DFT results

[rev-vdW-DF2] Br1 I1 Pt1 Te1 in P21/m: volume = 27.7 Å³/atom
[DFT-r2SCAN] CaRh2Si2 in I4/mmm: volume = 16.6 Å³/atom